| Formula | Case | Method | Remark | Total electron-impact ionization cross section Q$_{ion}$(70 eV) [Å²] | Total electron-impact ionization cross section Q$_{ion}$(100 eV) [Å²] | Total electron-impact ionization cross section Q$_{ion}$(200 eV) [Å²] | Total electron-impact ionization cross section Q$_{ion}$(500 eV) [Å²] | Total electron-impact ionization cross section Q$_{ion}$(1000 eV) [Å²] |
|---|---|---|---|---|---|---|---|---|
| gaseous PtCl2(cod) | name: dichloro(1,5-cyclooctadiene)platinum | binary-encounter-Bethe (BEB) theory on Hartree-Fock orbitals with an ωB97M-V threshold | not checked against measurements | 29.8 | 29.1 | 23.2 | 13.6 | 8.27 |
| gaseous SiMe2F | name: fluorodimethylsilicon | binary-encounter-Bethe (BEB) theory on G0W0 levels//ωB97X-D3(BJ) | not checked against measurements | 10.4 | 10.2 | 8.19 | 4.86 | 2.96 |
| gaseous Pd(acac)2 | name: bis(acetylacetonato)palladium | binary-encounter-Bethe (BEB) theory on G0W0 levels//ωB97X-D3(BJ) | not checked against measurements | 38.6 | 38.2 | 31.3 | 18.8 | 11.5 |
| gaseous NBr3 | name: nitrogen tribromide | binary-encounter-Bethe (BEB) theory on G0W0 levels//ωB97X-D3(BJ) | not checked against measurements | 14.5 | 13.7 | 10.3 | 5.84 | 3.48 |
| gaseous InHEt2 | name: diethylhydridoindium | binary-encounter-Bethe (BEB) theory on G0W0 levels//ωB97X-D3(BJ) | not checked against measurements | 17.6 | 17.0 | 13.5 | 8.00 | 4.88 |
| gaseous Ni(OH)(dmamp) | name: (1-dimethylamino-2-methyl-2-propoxo)(hydroxo)nickel | binary-encounter-Bethe (BEB) theory on G0W0 levels//ωB97X-D3(BJ) | not checked against measurements | 25.9 | 26.1 | 22.0 | 13.7 | 8.55 |
| gaseous NiCl2(SMe2) | name: dichloro(dimethyl sulfide)nickel | binary-encounter-Bethe (BEB) theory on G0W0 levels//ωB97X-D3(BJ) | not checked against measurements | 19.1 | 18.8 | 15.4 | 9.42 | 5.83 |
| gaseous Sb(OH)(OiPr)2 | name: hydroxodiisopropoxoantimony | binary-encounter-Bethe (BEB) theory on Hartree-Fock orbitals with an ωB97M-V threshold | not checked against measurements | 23.3 | 23.2 | 18.9 | 11.3 | 6.87 |